{"compound": "tetragonal ordered Hg0.5Cd0.5S0.75Te0.25", "space_group": "P4mm, #99", "method": "LDA", "remark": "doubtful: it includes the strain energy of another functional's geometry", "formation energy [eV/atom]": -0.3}